r2SCAN on HSE06 geometries gives F on N's site next to Mn on Ga's site in wurtzite GaN [P63mc] (charge -1, spin 5/2, about C1 symmetry, nucleus: Ga with 4 N at 1.92 to 1.95 Å, 3.24 Å from the atom with the most spin) a ⁶⁹Ga quadrupolar coupling constant CQ of -8.87 MHz and a Voronoi spin population of the atom of 0.009 electrons.